compound & space group & theory & lowest Γ-point phonon frequency excluding acoustic modes (imaginary reported as negative) [cm⁻¹] \\
\hline
Cd2CaLi2Te4 & C2/m & PBEsol & 12.14 \\